DFT results

[r2SCAN+rVV10] a rearranged form of amorphous SiO2 with OH, after adsorbing 4.1 HF per nm², 1.45 nm² cell (remark: a rebuilt layer, which a real surface needn't reach; one patch of a glass that a learned potential made): mean Bader charge before the modification (lifted surface Si bonded to 1 F of the added atoms) = 3.37 e, mean Bader charge after the modification (lifted surface Si bonded to 1 F of the added atoms) = 3.36 e, mean length of the intact back bonds to O before the modification (lifted surface Si bonded to 1 F of the added atoms) = 1.620 Å, mean length of the intact back bonds to O after the modification (lifted surface Si bonded to 1 F of the added atoms) = 1.606 Å
[r2SCAN+rVV10] initially bare a-Al₂O₃ with 7.2 HCl adsorbed per nm², 1.11 nm² cell (remark: a rebuilt layer, which a real surface needn't reach; one patch of a glass that a learned potential made): mean Bader charge before the modification (lifted surface O bonded to 1 H of the added atoms) = -1.69 e, mean Bader charge after the modification (lifted surface O bonded to 1 H of the added atoms) = -1.52 e, mean length of the intact back bonds to Al before the modification (lifted surface O bonded to 1 H of the added atoms) = 1.685 Å, mean length of the intact back bonds to Al after the modification (lifted surface O bonded to 1 H of the added atoms) = 1.841 Å
[r2SCAN+rVV10] m-HfO₂(1̄11), initially bare, θ(HBr) = 5.3 nm⁻², 1.31 nm² cell (remark: a rebuilt layer, which a real surface needn't reach): mean Bader charge before the modification (surface O bonded to 1 H of the added atoms) = -1.31 e, mean Bader charge after the modification (surface O bonded to 1 H of the added atoms) = -1.33 e, mean length of the intact back bonds to Hf before the modification (surface O bonded to 1 H of the added atoms) = 2.080 Å, mean length of the intact back bonds to Hf after the modification (surface O bonded to 1 H of the added atoms) = 2.211 Å
[r2SCAN+rVV10] N-covered Al(111) at a coverage of 3.6 N atoms/nm², starting from the clean surface, 0.83 nm² cell (remark: a rebuilt layer, which a real surface needn't reach): mean Bader charge before the modification (surface Al bonded to 1 N of the added atoms) = 0.01 e, mean Bader charge after the modification (surface Al bonded to 1 N of the added atoms) = 0.94 e, mean length of the intact back bonds to Al before the modification (surface Al bonded to 1 N of the added atoms) = 2.833 Å, mean length of the intact back bonds to Al after the modification (surface Al bonded to 1 N of the added atoms) = 2.881 Å
[r2SCAN+rVV10] previously adsorbate-free (110) face of InP loaded with 0.7 HBr per square nanometer, 1.47 nm² cell: mean Bader charge before the modification (surface In bonded to 1 Br of the added atoms) = 0.87 e, mean Bader charge after the modification (surface In bonded to 1 Br of the added atoms) = 1.08 e, mean length of the intact back bonds to P before the modification (surface In bonded to 1 Br of the added atoms) = 2.512 Å, mean length of the intact back bonds to P after the modification (surface In bonded to 1 Br of the added atoms) = 2.569 Å
[r2SCAN+rVV10] surface obtained from bare rutile TiO₂(110) by removing 5.2 O per nm² and incorporating 2 Br for every O lost, 1.15 nm² cell (remark: a rebuilt layer, which a real surface needn't reach; sensitive to the slab's thickness): mean Bader charge before the modification (surface Ti bonded to 1 Br of the added atoms) = 2.33 e, mean Bader charge after the modification (surface Ti bonded to 1 Br of the added atoms) = 2.26 e, mean length of the intact back bonds to O before the modification (surface Ti bonded to 1 Br of the added atoms) = 1.960 Å, mean length of the intact back bonds to O after the modification (surface Ti bonded to 1 Br of the added atoms) = 1.921 Å
[r2SCAN+rVV10] hydroxylated cubic bixbyite In₂O₃(111) (initial bridging OH density 3.4 nm⁻²) at an adsorbed HF coverage of 4.5 nm⁻², 1.78 nm² cell (remark: a rebuilt layer, which a real surface needn't reach): mean Bader charge before the modification (surface O bonded to 1 H of the added atoms) = -1.25 e, mean Bader charge after the modification (surface O bonded to 1 H of the added atoms) = -1.26 e, mean length of the intact back bonds to In before the modification (surface O bonded to 1 H of the added atoms) = 2.161 Å, mean length of the intact back bonds to In after the modification (surface O bonded to 1 H of the added atoms) = 2.216 Å
[r2SCAN+rVV10] initially bare amorphous InGaZnO4, after adsorbing 7.7 HF per nm², 1.16 nm² cell (remark: a rebuilt layer, which a real surface needn't reach; one patch of a glass that a learned potential made): mean Bader charge before the modification (surface In bonded to 1 F of the added atoms) = 1.94 e, mean Bader charge after the modification (surface In bonded to 1 F of the added atoms) = 2.03 e, mean length of the intact back bonds to O before the modification (surface In bonded to 1 F of the added atoms) = 2.156 Å, mean length of the intact back bonds to O after the modification (surface In bonded to 1 F of the added atoms) = 2.187 Å
[r2SCAN+rVV10] initially bare AlN(10-10), after adsorbing 1.1 HCl per nm², 0.93 nm² cell: mean Bader charge before the modification (surface Al bonded to 1 Cl of the added atoms) = 2.43 e, mean Bader charge after the modification (surface Al bonded to 1 Cl of the added atoms) = 2.50 e, mean length of the intact back bonds to N before the modification (surface Al bonded to 1 Cl of the added atoms) = 1.810 Å, mean length of the intact back bonds to N after the modification (surface Al bonded to 1 Cl of the added atoms) = 1.887 Å
[r2SCAN+rVV10] bare NiAl(110) following nitrogen adsorption, 8.7 × 10¹⁴ cm⁻² N added, 0.92 nm² cell (remark: a rebuilt layer, which a real surface needn't reach; r2SCAN+rVV10's magnetism here may be an artefact; this coverage is unstable against its neighbours, or a lower structure was missed): mean Bader charge before the modification (lifted surface Al bonded to 3 N of the added atoms) = 1.51 e, mean Bader charge after the modification (lifted surface Al bonded to 3 N of the added atoms) = 2.39 e, mean length of the intact back bonds to Ni before the modification (lifted surface Al bonded to 3 N of the added atoms) = 2.482 Å, mean length of the intact back bonds to Ni after the modification (lifted surface Al bonded to 3 N of the added atoms) = 2.494 Å